formula & symmetry & system & method & remark & result \\
\hline
ZnSiN2 & P3m1 & - & PBE+D3 & without LO-TO splitting & top zone-centre optical mode 1000 cm^-1 \\
tetragonal SrTiO3 & I4/mcm & +1.5% biaxial strain in the (001) plane & PET-OMat-S (machine-learned potential) & - & lowest optical-branch frequency at the BZ center (negative for an imaginary mode) -197.6 cm^-1 \\